Calculated properties

A surface Si atom (bonded to 3 Co and 2 Si, and to N of the adsorbate; 0.1 Å above the adsorbate-free surface's top heavy atom; one of 2 alike) beside intact adsorbed SiH2(NEt2)2 on bare CoSi2(111), ending in a Si-Co-Si trilayer (coverage 0.91 per nm²) was studied in r2SCAN+rVV10 (remark: partly dissociated, with a bond stretched by over 18%; at best metastable, as a reacted form is lower), where its shortest bond length Si-Co equals 2.28 Å, its longest bond length Si-Co equals 2.31 Å, its shortest bond length Si-Si equals 2.57 Å, its longest bond length Si-Si equals 2.62 Å and its bond length Si-N (to the adsorbate) equals 1.86 Å.